[WC] trigonal ordered Sn0.25Ge0.75 (P3m1), Al_Ge defect (site 3 of 9), 1 in 27 (remark: doubtful: it includes the strain energy of another functional's geometry): substitutional energy = -0.01 eV
[MACE-MPA-0 (machine-learned potential)] orthorhombic ZnAl2 (Immm): formation energy from the elements = 0.04 eV/atom
[PET-OMAD-S (machine-learned potential)] wurtzite ZnTe (P63mc), neutral Zn vacancy, 36-atom cell, Zn-rich: ΔEf = 2.08 eV
[r²SCAN+rVV10] ScGeSbTe4 (R3m), Hg substituting for Sb, 1 in 4: length of lattice vector a = 4.147 Å, c = 42.30 Å, lattice volume change on a per-atom basis = -0.462 %